Simulation summary

Formula	System	Method	Remark	Lower bound on the magnitude of the unstable-mode frequency at the transition state [cm^-1]
α-cristobalite SiO₂(101) with a single-silanol density of 4.9 nm⁻²	reaction O-SiCl3* + H2O2 → O-SiCl2(OOH)* + HCl (co-reactant's ligand exchange; following O-H* + SiCl4 → O-SiCl3* + HCl; the grafted Si is bonded to one O of the surface), calculated in a cell of 1.63 square nanometers	r2SCAN+rVV10	-	291
β-Si3N4(0001) with 6.0 NH2 and 6.0 NH per nm²	reaction N-H* + P(NMe2)3 → N-P(NMe2)2* + HNMe2 (first ligand exchange), 1.50 nm² cell	r2SCAN+rVV10	so low a frequency is only rough	111